Simulation summary

[TPSS] RuFe2Al3 (space group P4/mmm), neutral Ru-on-Al antisite (8-fold site), 24-atom cell, from the pure elements (remark: doubtful: it includes the strain energy of another functional's geometry): defect formation energy = 1.17 eV
[HSE06] Ni2Cu3Al3 (space group No. 189), C_i[0], pure-element reservoirs, 24-atom supercell (remark: doubtful: it includes the strain energy of another functional's geometry): defect formation energy = 2.79 eV
[HSE06+D3(BJ)] TaMoS3Te (space group No. 6), V_S[0] (site 6 of 6), pure-element reservoirs, 24-atom supercell (remark: doubtful: it includes the strain energy of another functional's geometry): defect formation energy = 3.80 eV
[MACE-MPA-0 (machine-learned potential)] SrAg9Zn3 (space group No. 2), V_Ag[0] (12-fold site), pure-element reservoirs, 26-atom supercell: defect formation energy = 0.73 eV
[PBEsol] NaAuS2O8 (space group P21/c), neutral S-on-Au antisite, 48-atom cell, from the pure elements: defect formation energy = 0.73 eV
[HSE06] PbGe2F6 (space group C2/m), neutral F vacancy (site 1 of 2), 36-atom cell, from the pure elements (remark: doubtful: it includes the strain energy of another functional's geometry): defect formation energy = 4.67 eV
[r2SCAN+SOC] MoCr4Pt (space group F-43m), neutral H interstitial, 24-atom cell, from the pure elements: defect formation energy = 0.42 eV
[r2SCAN+rVV10+SOC] Hf2Zn3In (space group No. 69), V_Zn[0] (next to 6 Hf, 3 In and 2 Zn), pure-element reservoirs, 36-atom supercell (remark: doubtful: it includes the strain energy of another functional's geometry): defect formation energy = 2.11 eV